First-principles data

| Compound | System | Method | Remark | CQ(⁵⁹Co) [MHz] |
|---|---|---|---|---|
| monoclinic hafnium oxide | cobalt-for-hafnium substitution, charge +1, spin 1, about C1 symmetry, nucleus: Co with 6 O at 1.83 to 2.06 Å, part of the defect and with the most spin | DD-PBE0 on HSE06 geometries | not checked against measurements; a lower, rearranged state exists; the ground state is unsure | 107 |